Simulation summary

Formula; Space group; Method; Density of states within about 0.2 eV of the Fermi level [states/eV per atom]; Mean Fermi velocity [10⁵ m/s]
CuAl; R-3m; r2SCAN meta-GGA; 0.309; 9.381